We ran DFT (r2SCAN) on V₂Nb in P6₃/mmc and found that its resistivity × MFP, worst axis is 19.0 ×10⁻¹⁶ Ω m². We ran DFT (r2SCAN) on Al₄ZnAg in C2/m and found that its resistivity × MFP, worst axis is 8.60 ×10⁻¹⁶ Ω m². When In₃Au₂Mg₈ in Cmmm is calculated with DFT (r2SCAN), the resistivity × MFP, worst axis is 18.9 ×10⁻¹⁶ Ω m². We ran DFT (r2SCAN) on Ca3IrAg2 in Cmmm and found that its resistivity × MFP, worst axis is 22.3 ×10⁻¹⁶ Ω m².